Computed values

| crystal | space group | theory | result |
|---|---|---|---|
| ordered Ba0.5Sr0.5MgGe | P4mm | r²SCAN | electrons per atom (filled shells, Ba 5p) 6.0; band centre from the Fermi level (filled shells, Ba 5p) -14.06 eV; electrons per atom (filled shells, Ge 4s) 1.7; band centre from the Fermi level (filled shells, Ge 4s) -8.18 eV; electrons per atom (filled shells, Ge 4p) 4.4; band centre from the Fermi level (filled shells, Ge 4p) -1.89 eV |
| C4H14Br2N2O | C2/c | r2SCAN+rVV10 | electrons per atom (filled shells, C 2p) 2.9; band centre from the valence band top (filled shells, C 2p) -5.55 eV; electrons per atom (filled shells, H 1s) 0.6; band centre from the valence band top (filled shells, H 1s) -6.00 eV; electrons per atom (filled shells, O 2p) 5.0; band centre from the valence band top (filled shells, O 2p) -3.66 eV |
| La6NiZn5 | Immm | r²SCAN | electrons per atom (filled shells, La 5d) 2.6; band centre from the Fermi level (filled shells, La 5d) -1.71 eV; electrons per atom (filled shells, La 4f) 0.2; band centre from the Fermi level (filled shells, La 4f) -1.03 eV; electrons per atom (filled shells, Ni 3d) 8.8; band centre from the Fermi level (filled shells, Ni 3d) -1.83 eV |
| BaAuBi | P63/mmc | r2SCAN+rVV10 | electrons per atom (filled shells, Bi 6p) 4.4; band centre from the Fermi level (filled shells, Bi 6p) -2.50 eV |